CrPt₁₂Pd₃ (P4/mmm)
functional: PBEsol+SOC
D(E) averaged from about 0.4 eV below to about 0.4 eV above E_F: 1.345 states/eV per atom
largest local spin magnetic moment μ_spin: 2.469 μB
maximum absolute site-resolved orbital moment m_orb: 0.204 μB

MgCe2Cu2 (P4/mbm)
functional: DFT-PBEsol
D(E) averaged from about 0.4 eV below to about 0.4 eV above E_F: 3.400 states/eV per atom
spin polarisation in the vicinity of the Fermi level: 25.24 %
largest local spin magnetic moment μ_spin: 0.286 μB

IrPt (P4/nmm), Ir-site Rh, 1/16 substitution
functional: DFT-r2SCAN
remark: doubtful: the average over energy may be far from the value at the Fermi level itself, and can even change the other way
D(E) averaged from about 0.4 eV below to about 0.4 eV above E_F: 1.108 states/eV per atom

In₄Sb₃Se (I-42m), neutral antisite In on the Se sublattice, calculated in a cell of 32 atoms
functional: r²SCAN+D3(BJ)
D(E) averaged from about 0.4 eV below to about 0.4 eV above E_F: 0.158 states/eV per atom

Sc10C2NCl15 (P1)
functional: MS-B86bl
D(E) averaged from about 0.4 eV below to about 0.4 eV above E_F: 0.347 states/eV per atom

BaAg2ZnF8 (P-1)
functional: optPBE-vdW
D(E) averaged from about 0.4 eV below to about 0.4 eV above E_F: 0.403 states/eV per atom

ScRh₂PtB (P2/m), Pt-site Ag, 1/6 substitution
functional: DFT (LDA)
D(E) averaged from about 0.4 eV below to about 0.4 eV above E_F: 0.309 states/eV per atom

Y₄Ru₃Rh (P4/mmm)
functional: DFT-r2SCAN
D(E) averaged from about 0.4 eV below to about 0.4 eV above E_F: 0.626 states/eV per atom

SrCaGa₄ (F-43m), neutral Sr vacancy, calculated in a cell of 48 atoms
functional: optB88-vdW
remark: doubtful
D(E) averaged from about 0.4 eV below to about 0.4 eV above E_F: 0.555 states/eV per atom

La₄Sb₃O₄ (C2), neutral La vacancy (site 2 of 3), calculated in a cell of 33 atoms
functional: DFT-r2SCAN
D(E) averaged from about 0.4 eV below to about 0.4 eV above E_F: 0.265 states/eV per atom

Ta4AlB10 (P6/mmm), Ti substituting for Ta (site 1 of 2), 6.25% Ti
functional: DFT-HSE06
D(E) averaged from about 0.4 eV below to about 0.4 eV above E_F: 0.210 states/eV per atom

Mg5Rh6P (C2/m), Ni substituting for Rh (13-fold site), 1 in 12
functional: v2-sregTM
D(E) averaged from about 0.4 eV below to about 0.4 eV above E_F: 0.333 states/eV per atom

YFe3Ni2 (P6/mmm), neutral Y vacancy, 36-atom cell
functional: DFT-PBEsol
D(E) averaged from about 0.4 eV below to about 0.4 eV above E_F: 1.130 states/eV per atom
spin polarisation in the vicinity of the Fermi level: -37.09 %
M_tot per cell: 45.54 μB
largest local spin magnetic moment μ_spin: 2.357 μB

TaRhNi₂ (P4/mmm)
functional: DFT-HSE06
D(E) averaged from about 0.4 eV below to about 0.4 eV above E_F: 0.304 states/eV per atom

Ta₄InC₃ (P6₃/mmc), C-site Ge (site 1 of 2), Ge doping level: 5.56%
functional: HLE17
D(E) averaged from about 0.4 eV below to about 0.4 eV above E_F: 0.311 states/eV per atom

TiMoNi₄Si₉ (Cm)
functional: DFT-HSE06
D(E) averaged from about 0.4 eV below to about 0.4 eV above E_F: 0.292 states/eV per atom

Nb2Cr3Al (R-3m), neutral Al-on-Nb antisite, 24-atom cell
functional: DFT-HSE06
D(E) averaged from about 0.4 eV below to about 0.4 eV above E_F: 0.535 states/eV per atom

BaLaPd₂Ga₂ (P-3m1)
functional: MS0
D(E) averaged from about 0.4 eV below to about 0.4 eV above E_F: 0.775 states/eV per atom

Y₃Pd₈Cu (Cm), neutral interstitial C, calculated in a cell of 36 atoms
functional: r²SCAN+SOC
D(E) averaged from about 0.4 eV below to about 0.4 eV above E_F: 0.430 states/eV per atom

Hf₃Si₂ (P4/mbm), Si-site As, 1/12 substitution
functional: OFR2
D(E) averaged from about 0.4 eV below to about 0.4 eV above E_F: 0.638 states/eV per atom

FeCo₄ (P-6m2), Co-site Pd (site 1 of 5), Pd doping level: 12.5%
functional: DFT (LDA)
D(E) averaged from about 0.4 eV below to about 0.4 eV above E_F: 1.420 states/eV per atom
spin polarisation in the vicinity of the Fermi level: -8.45 %
M_tot per cell: 14.6 μB
largest local spin magnetic moment μ_spin: 2.257 μB

La₂NiCuSi₄ (C2), Si-site Al (site 4 of 4), 1/16 substitution
functional: DFT-r2SCAN
D(E) averaged from about 0.4 eV below to about 0.4 eV above E_F: 0.322 states/eV per atom

Ti₂CGe MAX phase, neutral Ti vacancy, calculated in a cell of 32 atoms
functional: DFT (LDA)
D(E) averaged from about 0.4 eV below to about 0.4 eV above E_F: 0.370 states/eV per atom

Y8C3NS4 (R-3m), Cl substituting for S (site 2 of 2), 1 in 8
functional: DFT-r2SCAN
D(E) averaged from about 0.4 eV below to about 0.4 eV above E_F: 0.184 states/eV per atom